r²SCAN gives the (001) surface of Ca4Ir (I41/amd) (4.0 Å film) an average nearest-neighbor distance ⟨dNN⟩ of 2.711 Å, a film thickness (nucleus to nucleus) of 3.403 Å and a minimum distance between any two atoms of 2.632 Å.

HSE06 gives a neutral Ta vacancy defect (14-fold site) in Ta3Zr2Si4 (P21/c) (36-atom cell) a D(E) averaged from about 0.4 eV below to about 0.4 eV above EF of 0.282 states/eV per atom.

PBEsol gives Na4C4PN3 (Fmm2) (remark: doubtful: the cell and its end members may not have kept one structure) an alloy formation enthalpy from the Pmmn parent compounds NaCN and NaCP of 55.94 meV atom⁻¹.

PBEsol predicts that UGeTe (I4/mmm) has a lattice constant a of 4.069 Å and a c-axis length of 16.89 Å. Experiment gives it a = 4.106 Å (tetragonal).

revPBE0 predicts that Se substituting for Br (2-fold site) in InCdBr3 (Pnma) (1 in 24) has a calculated largest energy gap near the Fermi level of 2.070 eV, a calculated energy separation between the highest filled and lowest empty states of 2.070 eV, a net spin magnetization integrated over the cell of 1 μB and a highest spin magnetic moment among all atomic sites of 0.352 μB.

r²SCAN-L gives ScBiS2 (C2/c) a V/N of 25 A^3/atom.

PBEsol predicts that Ni3Rh2(10-11) (R-3m) (8.9 Å film) has a calculated Eg of 0.0 eV.

LDA predicts that a Ba-on-Cs substitution in CaCsHF2 (P4/mmm) (1 in 8) (remark: doubtful) has a net spin magnetization integrated over the cell of 0.000 μB and a highest spin magnetic moment among all atomic sites of 0.000 μB.